Calculated properties

HSE run on N dangling bond (backed by two Si) with S in place of the N near the interface of SiO2 on Si3N4, in the amorphous Si3N4, 4.4 Å away from interface 1 (remark: one site in one model; this method missed its lab check) finished: isotropic part of the 33S hyperfine tensor at the atom with the largest spin, charge state +1 = 27.8 MHz
HSE06+D3(BJ) run on S_O defect near the amorphous HfO2/1L MoS2 interface, layer: amorphous HfO2, distance from interface 1: 1.2 Å, bonded atoms: 3 Hf (remark: one site in one model; this method missed its lab check) finished: isotropic part of the 33S hyperfine tensor at the atom with the largest spin, charge state +1 = 37.1 MHz